The Hᵢ-v_{Zr} associate in zircon-type ZrSiO₄ (charge -1, C1 symmetry, atom: the defect's H, with 1 O as neighbours) was studied in r²SCAN, where its H···A distance (A = nearest acceptor faced by O–H, here O) equals 2.08 Å, its D···A distance (O–H···O, nearest acceptor faced by the bond) equals 2.88 Å and its O–H···O bond angle for the closest acceptor that O–H points towards equals 137 deg. Within r²SCAN, a vacancy of Be next to interstitial H in wurtzite BeO in P63mc (charge -1, Cs symmetry, atom: the defect's H, with 1 O as neighbours) is found to have a H···A distance (A = nearest acceptor faced by O–H, here O) of 2.1 Å, a D···A distance (O–H···O, nearest acceptor faced by the bond) of 2.82 Å and an O–H···O bond angle for the closest acceptor that O–H points towards of 127 deg.